| formula | space group | theory | cell volume per atom [Å^3/atom] |
|---|---|---|---|
| C$_{11}$H$_{13}$N$_{5}$O$_{5}$ | P1, no. 1 | r2SCAN+rVV10 | 8.3 |